Simulation summary

Crystal; Symmetry; System; Method; Remark; Result
the reaction cyclo[CCCHCHCHCH]* → CCHCHCHCHC* on Ru(0001); -; -; optB88-vdW//rev-vdW-DF2; not checked against measurements; ΔrE for separately adsorbed species -0.72 eV
monoclinic hafnium oxide; -; Mn substituting for Hf, charge +2, spin 5/2, about C1 symmetry, nucleus: O with 3 Hf at 2.05 to 2.12 Å, 5.23 Å from the atom with the most spin; r²SCAN on HSE06 geometries; in a test radical the isotropic part was over 25% off the all-electron value; "isotropic ¹⁷O hyperfine constant A_iso -3.63 MHz; uniaxial hyperfine constant b of the oxygen-17 nucleus (A∥ = a + 2b) -3.60 MHz"
low-density non-crystalline InGaZnO4 (mass density 4.75 g/cm³); -; O atom (bonded to 2 In and 1 Ga at 1.90 to 2.14 Å), quenched structure 5, no defects; LAK on r²SCAN geometries; "such values missed their lab check; a learned potential made the glass"; ¹⁷O quadrupole coupling C_Q (eQV_zz/h) 2.85 MHz
Al(N(CH3)2)(acac) adsorbed on Al-terminated θ-CuAl2(001); -; acac: acetylacetonate; rev-vdW-DF2; -; "shortest bond from adsorbate Al to surface Al 2.56 Å; closest C(ads)–Al(surf) contact 2.14 Å; closest O(ads)–Al(surf) contact 1.88 Å; closest N(ads)–Al(surf) contact 2.05 Å; longest C-C bond length in the adsorbate 1.52 Å; maximum Al-O bond length within the adsorbate 1.82 Å"
amorphous phase of In-Ga-Zn-O with 5:1:6 cation stoichiometry; -; "O atom (neighbours Zn at 1.94 Å (which has 3 O), In at 2.09 Å (6 O), In at 2.16 Å (6 O); 3.1 Å from the defect) at an O vacancy (charge 0; the missing O was bonded to 1 In, 1 Ga and 1 Zn; nearest metals Zn at 1.5 Å, Ga at 1.7 Å, In at 2.7 Å, Zn at 3.2 Å and Zn at 3.4 Å)"; LAK on r²SCAN geometries; "such values missed their lab check; a learned potential made the glass; it may ionize in a larger cell"; "¹⁷O quadrupole coupling C_Q (eQV_zz/h) 3.67 MHz; asymmetry parameter of the nuclear quadrupole interaction 0.51"
H-doped ZnO (P63mc, 6.25% of O sites substituted, 2.6×10²¹ cm⁻³); -; r2SCAN cell size and shape kept as before doping, periodically spaced neutral dopants, local point group 3m; DFT-r2SCAN; "not checked against measurements; another form is close in energy, and other methods may prefer it"; "strain along the c axis if the cell were allowed to relax 0.223 %; relative change in lattice parameter perpendicular to c at zero stress 0.151 %; linear lattice dilation per unit dopant density 0.66 Å3; calculated strain-only band gap change ΔEg on doping -0.009 eV"
Cl at the coincidence interface of Rh(111) with Ti-terminated TiN(111); -; substituting on the most open Rh site, one solute atom per 1.00 nm², matched at 16:13 surface cells, rotated by 13.9°, TiN strained by -0.4% and -0.4%; DFT-r2SCAN; "not checked against measurements; an idealized interface, with no sites tried inside the TiN"; segregation energy relative to a substitutional site in bulk Rh (negative = favorable segregation) -0.65 eV
cobalt disilicide; Fm-3m, cubic; interstitial Co; DFT-r2SCAN; this method missed its lab check on diffusion in compounds; "migration energy barrier 2.65 eV; activation energy for diffusion (formation + migration), stoichiometric crystal at 300 °C 3.28 eV"